Simulation summary

r2SCAN+rVV10 run on β-Si3N4(0001) surface terminated with 6.0 OH nm⁻² and 6.0 NH nm⁻², reaction O-H* + Ru(dmbd)(CO)3 → O-Ru(CO)3(dmbd·H)* (Ru(dmbd)(CO)3 = tricarbonyl(2,3-dimethylbutadiene)ruthenium), A = 1.50 nm² per cell (remark: the slab has a lower form) finished: d_H-C (new bond, product state) = 1.08 angstrom, d_Ru-O (new bond, product state) = 2.16 angstrom